Calculated properties

| formula | space group | case | theory | remark | electron affinity [eV] | experiment |
|---|---|---|---|---|---|---|
| (10-10)-oriented La3ZnAlS7 surface | P63 | outermost layer a half-occupied layer of Zn, subsurface S, from the bulk band edges | r2SCAN meta-GGA | - | 3.07 | - |
| (11-22)-oriented NiInGaF6 surface | P312 | outermost layer F, subsurface NiInGaF4, from the bulk band edges | r2SCAN+U | - | 3.05 | - |
| InV2O6 | P-1 | (010) surface, ending in O over V, from the bulk band edges | HSE06 hybrid DFT | - | 4.26 | - |
| SnS2 | Fd-3m | (210) surface, ending in 0.5 S (out of SnS2) over SnS1.5 (out of SnS2) and SnS2, from the bulk band edges | HSE06 hybrid DFT | - | 4.80 | SnS2 (P-3m1): electron affinity 4.16 eV (single crystal, 300 K, slight surface contamination, possible band bending, XPS and IPES) |
| (001)-oriented Ho2Cu(SO4)2(TeO3)2 surface | P-1 | outermost layer Ho, subsurface O, from the bulk band edges | HSE06 hybrid DFT | 4f levels left out | 3.89 | - |
| (100)-oriented Ba2TmInSe5 surface | Cmc21 | outermost layer a half-occupied layer of Ba2TmInSe5, subsurface Ba2TmInSe5, from the bulk band edges | r2SCAN+rVV10 | 4f levels left out | 3.40 | - |
| (001)-oriented Rb2WS4 surface | Pnma | outermost layer Rb, subsurface 2 S, from the bulk band edges | HSE06 hybrid DFT | - | 2.74 | - |
| Pb2ZrTiO6 | R3m | (11-20) surface, ending in O over half a plane of O and Pb2ZrTiO2, from the bulk band edges | HSE06 hybrid DFT | - | 1.50 | - |